Computed values

* cubic Cd3Mn5O8 in I-43m, #217: r2SCAN+U magnetic moment per atom 0.00 μB per atom
* orthorhombic WReFeB6 in Pnma, #62: r2SCAN modulus of elasticity in shear 243 GPa, modulus of elasticity in tension 562 GPa